Simulation summary

Crystal; Space group; Case; Functional; Calculated bandgap energy [eV]
Lu1 Na1 Se2 (11-20) surface; R-3m; 10.0 Å film; sX-LDA; 2.21